r²SCAN+rVV10 with HSE06 band edges run on P-3m1 Ge2Sb2Te5(0001) on F-43m InAs(111)A finished: VBO (Ge2Sb2Te5 − InAs) = -0.25 eV, CBO (Ge2Sb2Te5 − InAs) = -0.20 eV